formula  space group  case  functional  avg. NN distance r_NN [angstrom]  extent of the slab's atomic coordinates along the surface normal [angstrom]  shortest interatomic distance d_min [angstrom]
NiScC2  P4/nmm  (100) surface plane, 8.3 Å thick film  DFT (r2SCAN)  1.740  6.753  1.308